First-principles data

[WC] vacancy-ordered double perovskite ZrRb2Cl6 [Fm-3m, no. 225], neutral H_{i}, 36-atom cell: computed maximum gap around the Fermi energy = 3.435 eV, computed HOMO-LUMO gap = 0.000 eV
[PET-OMat-S (machine-learned potential)] Ni6PdV [P4/mmm, no. 123], neutral Ni_{Pd}, 32-atom cell, from the pure elements: energy of formation = 0.03 eV
[HSE06 hybrid DFT] Pd3Pt3Mo, (0001)-oriented film, about 9 Å thick (on the ordered crystal's own axes), with Cu for the outermost Pd: DOS near E_F (about ±0.2 eV) = 0.510 states/eV per atom
[MS0] V3Mo2Ru [P4/mmm], (110) surface, 8.5 Å film: DOS near E_F (about ±0.2 eV) = 0.814 states/eV per atom
[GGA-PBEsol] PdCs2TeSe [Pmc21, no. 26]: mean atomic volume = 33.9 A^3/atom
[optPBE-vdW] NbMoAs2 [Pc]: mean atomic volume = 17.3 A^3/atom
[DFT-LDA] Ga2SSe2 [Imm2]: computed maximum gap around the Fermi energy = 1.122 eV, computed HOMO-LUMO gap = 1.122 eV
[WC] RuTi, (110)-oriented film, about 9 Å thick, with Ta for the outermost Ti: DOS near E_F (about ±0.2 eV) = 0.576 states/eV per atom
[HSEsol] Mo6Nb5Ti [Immm, no. 71]: DOS near E_F (about ±0.4 eV) = 0.755 states/eV per atom
[HISS] NbMoAl2 [P4mm]: computed band-gap energy = 0.00 eV
[GGA-PBEsol] UPS [P4/nmm, no. 129], Br_{S}, 25% Br: length of lattice vector a = 3.795 Å, c = 7.795 Å, mean dopant–neighbour distance over the 5 closest atoms = 2.890 Å, ΔV_atom/V_atom = 5.026 %
[r2SCAN meta-GGA] ZnBeSe2 [P-4m2, no. 115], Cl_{Se}, 1 in 16: length of lattice vector a = 3.802 Å, c = 5.504 Å, mean dopant–neighbour distance over the 4 closest atoms = 2.497 Å, ΔV_atom/V_atom = 0.105 %
[rMS-RPBEl] Zn3Mg2S5 [Imm2, no. 44]: computed direct band gap = 2.957 eV
[HSE06+D3(BJ)] HfNb2Se6 [C2/m], sheet, 2 layers: DOS near E_F (about ±0.2 eV) = 0.382 states/eV per atom
[HSE06 hybrid DFT] Mo3TiTe8 [Pmm2, no. 25], neutral Ti_{Mo} (site 2 of 3), 24-atom cell: DOS near E_F (about ±0.4 eV) = 0.487 states/eV per atom
[GGA-PBEsol] Cs2In2As2O [C2/m], (010) surface, 10.8 Å film: computed band-gap energy = 0.81 eV
[HSE03+SOC] Bi2CdCa2 [Cmc21, no. 36], (100) face, 4.7 Å film: electron affinity = 3.68 eV
[HSE06 hybrid DFT] TlO3Cl [R3m, no. 160], (11-20) face, 6.0 Å film: electron affinity = 1.59 eV
[r2SCAN meta-GGA] RhCo6Ni2Al3 [Fmmm], neutral N interstitial, 36-atom cell, from the pure elements (remark: doubtful: the cells may differ in a second way, such as a distortion that only some of them made, so their differences needn't come from the stated change): energy of formation = 0.31 eV
[GGA-PBEsol] Sn2GaY6 [P-62m, no. 189], (10-10) face, 21.3 Å film: surface formation energy = 1.15 J/m^2
[rVV10] AlHf2 [I4/mcm, no. 140], Si_{Al}, 25% Si: DOS near E_F (about ±0.4 eV) = 0.981 states/eV per atom
[r2SCAN meta-GGA] MgHfAs2 [R3m], (11-20) surface, 7.6 Å film: computed band-gap energy = 0.28 eV
[DFT-LDA] Cd6Te5Se [Cm]: electron effective mass = 0.04 m0
[HISS] AgLiC2 [P-6m2, no. 187], (11-20) face, 9.4 Å film: ionization energy = 6.91 eV